First-principles data

cation-codoped polar orthorhombic ZrO2 containing Y (12.5% of cation sites) and Nb (12.5% of cation sites), stress-free, one quasi-random Zr24Y4Nb4O64 cell, uniform polarization reversal with the polar and spacer layers swapping roles
functional: r2SCAN+rVV10
remark: not checked against measurements
polarisation switching barrier: 23.3 meV per formula unit
energy of the switched state referenced to the as-built state, dopants staying on the same sites: -5.5 meV per formula unit
P_s along c (ΔP/2): 52.0 μC cm⁻²

interstitial C at the asymmetric 61.9° grain boundary (1 -5 5)/(-7 -1 1) (Σ17) in bcc Mo, site ranked 54 of 64 from the most stable by a learned potential, 0.71 solute atoms per nm²
functional: DFT-PBEsol
remark: not checked against measurements
segregation energy relative to the most stable bulk Mo site (negative = bound): -0.15 eV

α-Al2O3(0001) slab with a fluorinated surface holding 15.3 F per nm², ligand transfer F* + BCl3 → Cl* + BFCl2, which hands Cl to a top Al atom (originally bonded to 3 O and 3 F; already with 1 Cl in place of as many F), 1.37 nm² cell
functional: transition-state theory on ωB97M-V//r2SCAN+rVV10
remark: r2SCAN+rVV10 missed its lab check on barriers; a surface atom is also pulled from its site; the products lie above the transition state
common logarithm of the elementary-step rate constant in s⁻¹ at 150 °C, referenced to the adsorbed state: -13.9
common logarithm of the elementary-step rate constant in s⁻¹ at 250 °C, referenced to the adsorbed state: -8.8
common logarithm of the elementary-step rate constant in s⁻¹ at 350 °C, referenced to the adsorbed state: -5.4

gas-phase dissociative ionization e⁻ + PdCp(NH2) → Pd(NH2)⁺ + Cp + 2 e⁻
functional: ωB97M-V//ωB97X-D3(BJ)
remark: not checked against measurements
thermochemical reaction threshold ΔE(0 K): 9.85 eV

a-InGaZnO4 functionalized with OH at 6.9 groups/nm², surface O atom (bonded to H and 2 Zn, and to Mg of the adsorbate; 1.8 Å below the adsorbate-free surface's top heavy atom) beside the adsorbed product of the step O-H* + O-Mg(C5H5)* → (O)2Mg* + CpH (earlier: MgCp2 binds at O-H and loses Cp as CpH), coverage 0.86 per nm²
functional: r2SCAN on r2SCAN+rVV10 geometries
remark: one small patch, and a learned potential made the glass; the surface is metastable, as it has a lower form; the product may have lower forms
ground-state Bader charge of O: -1.30 e
Bader charge on core-ionised O, counting the hole's positive charge: -0.99 e

amorphous indium gallium zinc oxide with an atomic ratio of In:Ga:Zn = 2:1:3, O atom (bonded to 2 In, 1 Ga and 1 Zn at 1.91 to 2.27 Å), defect-free, quenched sample 2
functional: r2SCAN with semicore states
remark: such values missed their lab check; a learned potential made the glass
¹⁷O QCC (C_Q): 2.49 MHz

Ru(0001) surface with a 1/4 ML p(2×2) oxygen adlayer in hcp hollow sites, Cl atom (bonded to Si, and to Ru of the surface) of intact adsorbed Si(nPr)Cl3, coverage 0.99 per nm²
functional: RPBE ΔSCF on r2SCAN+rVV10 geometries
remark: not checked against measurements; at best metastable, as a reacted form is lower
core-level Cl 2p3/2 binding-energy shift (relative to Cl bonded to Si in gaseous Si(nPr)Cl3, after adding the adsorbate-free surface's work function): -1.07 eV

amorphous SiO2 with 4.1 OH per nm², reaction O-[C4H12NSi]* + Hf(NEtMe)4 → O-Hf(NEtMe)3* + [C4H12NSi]NEtMe (Hf(NEtMe)4 = tetrakis(ethylmethylamido)hafnium) at a full inhibitor layer of bis(dimethylamino)dimethylsilane (bound by SiMe2(NMe2)2 + H* → SiC4H12N* + C2H7N; 2.1 per nm²), less one molecule per cell,, 1.45 nm² cell, gas at 10 Pa
functional: transition-state theory on rev-vdW-DF2//r2SCAN+rVV10
remark: not checked against measurements; one patch of a glass that a learned potential made; the reference layer relaxed to a lower form; the slab has a lower form; with estimated vibrations
log10[k(250 °C)/s⁻¹] for the adsorbed precursor state reacting: -7.6

gaseous WBr4⁻, anion of: tungsten tetrabromide
functional: ωB97M-V//ωB97X-D3(BJ)
ground-state multiplicity: 4

B solute at the Σ9(221)[1-10] STGB in fcc Cu, one solute atom per 0.77 nm²
functional: DFT (r2SCAN)
remark: not checked against measurements
solute energy at the most stable free-surface site on either side of the fracture, relative to interstitial solution in bulk Cu (negative = segregates): -0.67 eV

amorphous In2O3, In atom (bonded to 6 O; 2.53 Å from the defect) at an O vacancy holding two H (charge +2; as one H on metal and a hydroxyl; the missing O was bonded to 4 In; nearest metals In at 2.0 Å, In at 2.1 Å, In at 2.7 Å, In at 2.8 Å and In at 3.8 Å)
functional: DFT (r2SCAN)
remark: not checked against measurements; a learned potential made the glass; without the cell's charged background, about 0.2 eV higher per unit of positive charge; with the core hole its sign may differ
initial-state In 1s core-level shift (CLS) from the mean In binding energy in the defect-free film: 0.44 eV
In 1s binding energy shift without final-state effects, relative to the same atom in the absence of the defect: 0.43 eV

S occupying an interfacial Si site in the coincidence-matched Si-terminated CoSi2(111)/Ti(0001) heterostructure, substituting for Si on the interface plane, one solute atom per 0.86 nm², matched at 7:12 surface cells, rotated by 10.9°, Ti strained by -2.2% and -2.2%
functional: DFT (r2SCAN)
remark: not checked against measurements; an idealized interface, with no sites tried inside the Ti; the partner has distorted; the host has moments that may be an artifact; the interface was relaxed in a higher electronic state
energy change on moving the solute from a substitutional site in bulk CoSi2 to the segregation site: -1.77 eV

aqueous cleavage of the Si-N bond of SiF2-NH in the ring SiF2NH(SiH2NH)2 (a cluster model of silicon nitride) by HF with H3O⁺, 3 further explicit waters, etchant at 1 mol/L, its parts already together, associative path
functional: ωB97M-V/SMD//B3LYP-D4
remark: this method missed its lab check
ΔE_elec of the reactant complex vs. separated reactants: -42.1 kJ/mol
electronic energy of the first transition state (Si–F bond formation with hydrogen transfer) with respect to the isolated reactants: -31.5 kJ/mol
E_el(INT1, adduct) − E_el(separated reactants): -78.6 kJ/mol
ΔE_elec of transition state TS2 (2-fold H transfer) vs. separated reactants: -55.4 kJ/mol
electronic energy of the addition intermediate Int2 relative to the separated-reactant asymptote: -99.6 kJ/mol
electronic energy of the third saddle point (Si-N breaking) relative to the separated-reactant limit: -80.5 kJ/mol

F on Se's site in free-standing monolayer InSe
functional: r2SCAN+rVV10
q at E_F = E_VBM + E_g/2: 1 e

gaseous OsBr3⁻, quintet, anion of: osmium tribromide
functional: PBE0-D3(BJ)//ωB97X-D3(BJ)
E(triplet) − E(quintet): 0.57 eV

amorphous indium gallium zinc oxide with an atomic ratio of In:Ga:Zn = 1:4:1, Ga atom (with a share of the trapped electrons; neighbours O at 1.86 and 1.94 Å; H at 2.15 Å; nearest metal Zn at 2.40 Å; 2.15 Å from the defect) at an O vacancy holding one H (charge -1; as H on metal; the missing O was bonded to 3 Ga; nearest metals Ga at 1.8 Å, Ga at 2.2 Å, Ga at 2.4 Å, Ga at 2.8 Å and Zn at 3.2 Å)
functional: DFT (r2SCAN)
remark: not checked against measurements; a learned potential made the glass; it may ionize in a larger cell; metals trap two of the electrons, and in HSE06 such forms are almost never as stable as charge +1; without the cell's charged background, about 0.2 eV higher per unit of positive charge; with the core hole its sign may differ
initial-state Ga 1s core-level shift (CLS) from the mean Ga binding energy in the defect-free film: -0.32 eV
Ga 1s binding energy shift without final-state effects, relative to the same atom in the absence of the defect: -0.56 eV

zinc-blende gallium arsenide (#216), Pt dopant on a Ga site (Pt(Ga)), net spin 1 μB at charge 0 and 0 μB at charge -1
functional: DD-r2SCAN + one-dimensional multiphonon theory with HSE06 coupling
remark: the spin is unsure; a lower electronic state was found; from an extrapolated curve; other routes probably dominate; such values missed their lab check badly, and real capture can be far faster
direct non-radiative multiphonon capture cross-section for holes at room temperature, defect initially in charge state -1: 5e-20 cm²

aqueous [Au(C2O4)(OH)]²⁻, linear, singlet, ligand bound by 1 carboxyl O; ligand, in any protonation state: oxalate
functional: ωB97M-V/SMD//B3LYP-D4 with no outer waters
Wiberg bond order between gold and the coordinated carboxyl oxygen: 0.32
gold–hydroxo Wiberg bond order (WBO): 0.44

the gas-phase ion-pair formation e⁻ + SnCl3(StBu) → SnCl2(StBu)⁺ + Cl⁻ + e⁻
functional: r2SCAN-D4//ωB97X-D3(BJ)
remark: not checked against measurements
thermochemical reaction threshold ΔE(0 K): 7.56 eV

B19 IrW, r2SCAN structure, axes b < a < c
functional: r2SCAN + Boltzmann transport with a constant mean free path
remark: this method missed its lab check
ordinary R_H (B ∥ a, B → 0, 295 K): 1.83 ×10⁻¹⁰ m³/C
ordinary R_H (B ∥ b, B → 0, 295 K): 1.82 ×10⁻¹⁰ m³/C
low-field ordinary Hall coeff. (295 K, B ∥ c, n-type negative): 0.630 ×10⁻¹⁰ m³/C
direction-averaged initial slope dρ_H/dB of the ordinary Hall resistivity at 295 K (negative if electron-like): 1.43 ×10⁻¹⁰ m³/C

beta-Ga2O3 (C2/m), C on O's site next to Si on Ga's site, charge -1, on the O site with 4 Ga at 1.87 to 2.07 Å and the Ga site with 4 O at 1.84 to 1.87 Å, atom: C with 1 Si at 1.76 Å and 3 Ga at 1.95 to 2.00 Å, part of the defect
functional: DFT (r2SCAN)
ground-state Bader charge of C: -1.99 e

aqueous cleavage of the Si-Si bond of SiH3-SiH3 (a cluster model of silicon) by F⁻, 3 further explicit waters, etchant at 1 mol/L, associative path
functional: ωB97M-V/SMD//B3LYP-D4
remark: this method missed its lab check
electronic energy ΔE of the product complex referenced to the free reactants: -91.9 kJ/mol

Co(tmeda)Cl adsorbed on Al/Co-terminated CoAl(110), tmeda: tetramethylethylenediamine
functional: rev-vdW-DF2
remark: some starts fell apart, so it may be short-lived
sum of net atomic Bader charges over the adsorbate: -0.54 e
ΔWF on adsorption, 1.6 nm² per adsorbate: -1.30 eV
upper end of the adsorbate's harmonic vibrational spectrum: 3045 cm⁻¹

bare m-HfO2(-111) surface, Cl atom (in Cl3Si; bonded to Si) of reacted SiCl4 (split into Cl3Si (on Hf and O) and Cl (on Hf)), coverage 0.76 per nm²
functional: PBEsol ΔSCF on r2SCAN+rVV10 geometries
remark: not checked against measurements; other products may be lower
E_B(Cl 2p3/2) − E_B(Cl 2p3/2, Cl bonded to Si in SiCl4 gas): -0.90 eV

bilayer of WSSe (S-W-Se from the bottom) on MoSe2 sliding from AbA BcB to AbA CaC stacking, sites lettered from the bottom, anions in capitals, strained to a common lattice
functional: r2SCAN+rVV10
remark: not checked against measurements
lattice parameter a: 3.267 Å
MoSe2 layer strain (biaxial): -1.07 %
biaxial strain of the WSSe (S-W-Se from the bottom) layer: 0.93 %
magnitude of the electrostatic potential step across a lone WSSe layer on this lattice: 0.707 V
Δ(V_vac,top − V_vac,bottom): 112.4 mV
out-of-plane 2D switchable polarisation (magnitude of ΔP_z/2): 0.497 pC/m

SiO2/Si(001) (model 3), O vacancy (charge 0; 2.7 Å into the amorphous SiO2 from the interface; nearest its centre are Si at 1.2 Å, Si at 1.5 Å and O at 2.1 Å) in a stack
functional: PBEsol on HSE06 geometries
remark: atoms' shifts narrowly missed their lab check; one small model of the interface
initial-state O 1s BE shift due to the defect for the atom with the higher of 2 distinct values 3.8 Å from its center: 0.04 eV
defect-induced ΔE_B(Si 2p) (initial state, averaged over 3 atoms 3.9 Å from the defect center): 0.01 eV

CH3CH* → CH3C* + H* on the Si-terminated Mo3Si(110) surface
functional: harmonic transition-state theory on optB88-vdW//rev-vdW-DF2
remark: the same calculation in rev-vdW-DF2 missed its lab check on barriers
log10 of the forward rate constant in s⁻¹ at 200 °C: 9.2
log10 of the forward rate constant in s⁻¹ at 300 °C: 9.9
log10 of the forward rate constant in s⁻¹ at 400 °C: 10.4
log10(k_rev/s⁻¹) at 300 °C, per site at unit coverages: 11.8

diamond cubic silicon (#227), substitutional Zn (Zn(Si)), charge 0, spin 1, about C3v symmetry, nucleus: Si with 4 Si at 2.35 to 2.37 Å, 3.84 Å from the atom with the most spin, mean of 6 alike
functional: PBEsol on HSE06 geometries
remark: the ground state is unsure; sensitive to the k-mesh
spin-up minus spin-down electron count in the atom's Voronoi cell: 0.034 electrons

the aqueous cleavage of the Si-O bond of SiF3-OSiH3 (a cluster model of SiO2) by H2F3⁻, 3 further explicit waters, etchant at 1 mol/L, associative path
functional: LC-ωPBE-D3(BJ)/SMD//B3LYP-D4
remark: this method missed its lab check; in ωB97M-V/SMD it lies below a neighboring minimum, so is no barrier from that side
ΔG(TS3, H transfer) vs. separated reactants at 25 °C: -31.1 kJ/mol

disilicon dinitride oxide (#36), pair made of an O monovacancy and an O monovacancy (V(O)–V(O)), charge +1, spin 1/2, about Cs symmetry, nucleus: N with 3 Si at 1.70 to 1.75 Å, 1.7 Å from the atom with the most spin, mean of 2 alike
functional: PBEsol on HSE06 geometries
remark: this charge is never the stable one
¹⁴N isotropic hyperfine coupling constant: 16.4 MHz
axial part b of the ¹⁴N hyperfine interaction (A∥ = a_iso + 2b): 2.81 MHz
¹⁴N NQCC: -2.05 MHz
spin-up minus spin-down electron count in the atom's Voronoi cell: 0.058 electrons

layered hexagonal GaN, held flat, clamped to the wurtzite phase's (0001) plane at +1% biaxial strain
functional: HSE06 on r2SCAN+rVV10 geometries
remark: not checked against measurements
energy relative to the wz film: 536.4 meV per formula unit

a-WO3 surface (4.1 OH nm⁻²) representing the native oxide of tungsten, tricarbonyl(2,3-dimethylbutadiene)ruthenium adsorbed, 1.46 nm² cell, gas at 10 Pa
functional: transition-state theory on optB88-vdW//r2SCAN+rVV10
remark: not checked against measurements; one patch of a glass that a learned potential made
log₁₀ of the equilibrium fractional surface coverage of the undissociated molecule at 250 °C, reactions excluded: -5.6